Calculated properties

crystal & symmetry & system & functional & result \\
\hline
GeSb3Se6 & R3 & (01-15) surface & r2SCAN+rVV10 & surface energy γ 0.29 J/m² \\
monoclinic Cu$_2$O$_7$Sr$_4$ & P2$_1$/c & - & derived from AMSET without the carriers' screening of phonons (r2SCAN's bands fitted to HSE06's, with spin-orbit coupling), and from the phonons' Boltzmann equation (r2SCAN+U) & ZT_max (p-type, T = 600 K, κ$_{ph}$ scaled from 300 K) 0.0473 \\
monoclinic La$_7$Pt$_5$ & C2/m & - & r2SCAN & calculated density 9.07 g/cm^3; energy relative to the most stable decomposition products 20 meV atom⁻¹; E$_{coh}$ per atom 5.74 eV/atom; density of states at the Fermi energy 0.75 per eV per atom \\
tetragonal ordered Hf$_{0.5}$Zr$_{2.5}$Zn$_2$ & P4mm & - & r2SCAN & elastic shear modulus 47 GPa; Young's modulus 124 GPa \\